L10 NbIr by HSE06 => density of states within about 0.4 eV of the Fermi level 0.681 states/eV per atom
tetragonal CuCd6InO8 (P-42m), point defect Ga_Cd (site 3 of 3), substituted fraction x = 1/12 by PBEsol => density of states within about 0.4 eV of the Fermi level 0.253 states/eV per atom, net spin moment of the cell 0.000 μB, largest spin moment on one atom 0.000 μB
Ir3Co4 (R3m) by PBEsol => volume 12.3 Å³/atom
tetragonal UCoP2 (P4/nmm), (100) surface, 3.7-Å-thick slab by BEEF-vdW => density of states within about 0.2 eV of the Fermi level 1.454 states/eV per atom, spin polarisation near the Fermi level 64.75 %, largest spin moment on one atom 2.163 μB